{"compound": "wurtzite GaN with As on 8.33% of the anion sites", "system": "stress-free, Ga48N44As4 cell", "method": "LDA", "remark": "not checked against measurements", "static permittivity perpendicular to c (at fixed strain)": 10.74, "static permittivity along c (at fixed strain)": 12.48}
{"compound": "formation of [Al(C₂H₄NO₂)(H₂O)₄]²⁺ and 2 H₂O from [Al(H₂O)₆]³⁺ and C₂H₄NO₂⁻ in aqueous solution", "system": "ligand, in any protonation state: acetohydroxamate", "method": "PBE0-D3(BJ)/SMD//B3LYP-D4 with 12 explicit outer waters", "remark": "the same calculation in ωB97M-V/SMD missed its lab check; the method's mean absolute error on like measurements is 2.2 log units", "log10 of the binding constant at 25 °C": 10.3}
{"compound": "formation of the NH₃⁺/Pt(CO)₃⁻ ion pair in electron collisions with free Pt(CO)₃(NH₃) molecules", "method": "PBE0-D3(BJ)//ωB97X-D3(BJ)", "remark": "not checked against measurements", "thermochemical threshold energy at 0 K [eV]": 8.84}
{"compound": "asymmetric 27.8° grain boundary (2 -8 7)/(-10 4 1) (Σ13) in CsCl-type RuAl", "method": "r2SCAN", "remark": "a lower structure may exist", "radius of the largest interstitial hole, to the nearest nucleus [Å]": 2.17}
{"compound": "the gas-phase dissociation MoSF3 → MoSF2 + F", "method": "ωB97M-V//ωB97X-D3(BJ)", "remark": "not checked against measurements", "bond dissociation energy at 0 K [eV]": 4.57}
{"compound": "scandium-doped HfO₂ in the polar Pca2_1 phase, Sc on 6.25% of cation sites with compensating V_O on 1.56% of O sites", "system": "(001) film, 0% biaxial strain, Hf₃₀Sc₂O₆₃ SQS cell, single domain, axis 1 = long axis, axis 3 ∥ P (fluorite reference)", "method": "PBEsol", "remark": "not checked against measurements", "piezoelectric constant e33 [C/m²]": -1.20, "piezoelectric constant e31 [C/m²]": -1.35, "piezoelectric constant e32 [C/m²]": -1.30, "piezoelectric constant e15 [C/m²]": -0.20, "piezoelectric constant e24 [C/m²]": 0.65}
{"compound": "GaAs", "system": "O-H pair (O_{As}–Hᵢ), charge 0, atom: O with 3 Ga at 1.99 Å, part of the defect", "method": "HSE06 ΔSCF on r2SCAN geometries", "remark": "such values missed their lab check; one k-point can split like atoms by about 0.3 eV", "core-level O 1s binding-energy shift (relative to O on As's site at charge +1) [eV]": -0.48}
{"compound": "N₂ adsorbed on clean Si(100)-(2×2), primitive cell, buckled dimers", "system": "coverage 0.85 × 10¹⁴ cm⁻², molecular state", "method": "HSE06-D3//r2SCAN+rVV10", "remark": "the same calculation in r2SCAN+rVV10 missed its lab check", "adsorption energy (negative if bound) [eV]": -0.13}
{"compound": "pristine MgO(100) surface", "system": "reaction Mg* + 2 Hacnac(g) → Mg vacancy holding 2 H + Mg(acnac)2(g) (acnac = 4-iminopent-2-en-2-olate) at a top Mg atom (originally bonded to 5 O), surface unit cell of 1.41 nm²", "method": "r2SCAN+rVV10", "remark": "this method missed its lab check on which materials etch", "overall reaction energy per atom removed [eV]": 0.52}
{"compound": "fluorite-type CoSi2", "space_group": "Fm-3m", "system": "As on Si's site", "method": "PBEsol", "remark": "not checked against measurements", "change in formation energy at a hydrostatic volume change of -1.5% [meV]": 50, "change in formation energy at a hydrostatic volume change of +1.5% [meV]": -49, "change in formation energy at -2% biaxial strain in the (001) plane [meV]": 58, "change in formation energy at +2% biaxial strain in the (001) plane [meV]": -50, "change in formation energy at -1% strain under uniaxial stress along [100] [meV]": 8, "change in formation energy at +1% strain under uniaxial stress along [100] [meV]": -7}
{"compound": "1H-MoTe₂ monolayer, free-standing, with one top-side Te point vacancy and one Na atom", "system": "transition state for permeation through the layer", "method": "r2SCAN+rVV10", "deformation energy of the sheet [eV]": 3.25}
{"compound": "Mo(PhEt) adsorbed on Mo(110) precovered with 8.0 O per nm²", "system": "1.12 nm² cell, PhEt: ethylbenzene", "method": "r2SCAN+rVV10//rev-vdW-DF2", "remark": "the same calculation in rev-vdW-DF2 missed its lab check on clean surfaces; it binds differently on the clean surface", "change in adsorption energy from the clean surface (positive if weaker) [eV]": 1.05}
{"compound": "aqueous cleavage of the P-O bond of PO(OH)2-OPO(OH)2 (a cluster model of phosphosilicate glass) by F⁻", "system": "1 M etchant, 3 more waters treated explicitly, associative channel", "method": "ωB97M-V/SMD//B3LYP-D4", "remark": "this method missed its lab check; the change with temperature is unreliable", "Gibbs energy barrier at 80 °C (largest rise from the reactants or any minimum reached first) [kJ/mol]": 76.7, "log10 of the Eyring rate per bond in s⁻¹ (80 °C, 1 mol/L of etchant)": 1.5}
{"compound": "SiHCl* -> SiH* + Cl* on PtSi(011) with Si termination, in the b < a < c setting", "method": "rev-vdW-DF2", "Si-Cl distance in the transition state (breaking bond) [Å]": 2.44, "magnitude of the transition state's imaginary frequency (rigid slab) [cm-1]": 119, "net Bader charge on the adsorbate in the transition state [e]": 0.11, "zero-point correction to the forward barrier [eV]": -0.03}
{"compound": "amorphous In-Ga oxide (In:Ga = 3:1)", "system": "O atom (bonded to 1 In and 2 Ga; 3.01 Å from the defect) at an O vacancy holding one H (charge +1; as H on metal; the missing O was bonded to 1 In and 2 Ga; nearest metals Ga at 2.1 Å, In at 2.3 Å, Ga at 2.7 Å, Ga at 3.3 Å and In at 3.5 Å)", "method": "LAK on r2SCAN geometries", "remark": "such values missed their lab check; a learned potential made the glass", "quadrupole coupling C_Q of ¹⁷O [MHz]": 3.40}
{"compound": "Cu", "space_group": "Fm-3m", "system": "Si-S pair (Si on Cu's site and S on Cu's site), 108-site supercell, 3.79 Å apart, on lattice sites 3.57 Å apart, sharing 4 host neighbours", "method": "r2SCAN", "change in the relaxation volume on pairing [Å³]": 0.2, "largest displacement of a host atom [Å]": 0.06, "Bader charge of Si [e]": 0.08, "shortest Si-Cu distance [Å]": 2.51, "displacement of Si off the lattice site [Å]": 0.01, "Bader charge of S [e]": -0.75}
{"compound": "vacuum-separated HfO₂ (111) slab containing 5 cation planes and constructed from the non-centrosymmetric orthorhombic structure (space group Pca2_1)", "system": "polar along c, each face carrying 2 × 2 F in place of 2 O per 45 Å²", "method": "r2SCAN+rVV10", "remark": "not checked against measurements; it may have no barrier to the lower form; only metastable", "mean cation Bader charge in cation layer 1 (counted from the polarization's positive face) [e]": 2.67, "mean cation Bader charge in cation layer 2 (counted from the polarization's positive face) [e]": 2.67, "mean cation Bader charge in cation layer 3 (counted from the polarization's positive face) [e]": 2.66, "mean cation Bader charge in cation layer 4 (counted from the polarization's positive face) [e]": 2.67, "mean cation Bader charge in cation layer 5 (counted from the polarization's positive face) [e]": 2.69}
{"compound": "one Hf atom on free-standing graphene with a single C vacancy", "method": "RPBE on r2SCAN+rVV10 geometries", "remark": "the same calculation in r2SCAN+rVV10 missed its lab check", "binding energy (at its deepest site, against the free atom, positive if bound) [eV]": 7.91, "energy relative to the free atom (at the transition state for passing through) [eV]": -2.97, "energy relative to an adatom on the pristine sheet (at its deepest site) [eV]": -7.03, "energy relative to an adatom on the pristine sheet (at the transition state for passing through) [eV]": -2.08}
{"compound": "gaseous GaH(NMe2)", "system": "name: (dimethylamido)hydridogallium", "method": "CCSD(T)//ωB97X-D3(BJ)", "remark": "not checked against measurements", "vertical ionization energy [eV]": 7.70, "adiabatic ionization energy [eV]": 6.57, "vertical electron affinity [eV]": 0.84, "adiabatic electron affinity [eV]": 1.33, "anion vertical detachment energy [eV]": 1.68}
{"compound": "non-crystalline SiO₂ carrying 4.1 Si-CH₃ terminations per nm² of surface", "system": "surface O atom (bonded to Si, and to Hf of the adsorbate; 0.7 Å below the adsorbate-free surface's top heavy atom) beside reacted HfI4 (split into HfI3 (on O) and I (on Si)), surface coverage 0.69 nm⁻²", "method": "r2SCAN ΔSCF on r2SCAN+rVV10 geometries", "remark": "its lab check passed, but had no case like this; one small patch, and a learned potential made the glass; other products may be lower", "core-level O 1s binding energy (from the vacuum level of the adsorbate-free surface, calibrated to one measured line) [eV]": 536.47, "core-level O 1s binding-energy shift (relative to the substrate's own line) [eV]": -0.87, "initial-state part of the O 1s shift (relative to the substrate's own line) [eV]": 0.04, "final-state (screening) part of the O 1s shift (relative to the substrate's own line) [eV]": -0.91}
{"compound": "reaction Al(dmap)I* → AlI* + dmap* on Al/Ni-terminated NiAl(110)", "system": "dmap: 1-dimethylamino-2-propoxide", "method": "rev-vdW-DF2", "remark": "this method missed its lab check", "activation barrier from the adsorbed reactant [eV]": 1.66}
{"compound": "isolated neutral La–La atom pair", "system": "lowest state found, referenced to the free atoms", "method": "scalar-relativistic MP2", "remark": "not checked against measurements; less sure, as one determinant describes the pair poorly", "interaction energy (1.3 Å apart) [eV]": 116.9}
{"compound": "Mg_Al–Hf_Al complex at a (213̄0)-oriented 180° domain wall in wurtzite-phase AlN", "system": "kinked IDB*, kink spacing 2½ cells, migrating by kink motion, charge state 0, defect at fractional coordinates (0.333, 0.667, 0) and (-0.333, 0.333, -0.5) of the nonpolar parent cell, one defect per 82 Å² of wall", "method": "r2SCAN+rVV10", "shortest bond of Hf (in its preferred domain) [Å]": 2.00, "Bader charge of Hf (in its preferred domain) [e]": 2.33}
{"compound": "a 5-atom Ir cluster on bare ZrN(100)", "system": "unreacted with the surface", "method": "PBEsol", "remark": "the same calculation in r2SCAN+rVV10 missed its lab check; the flat form isn't level", "energy of the heaped or upright form less the flat-lying form [eV]": -1.75}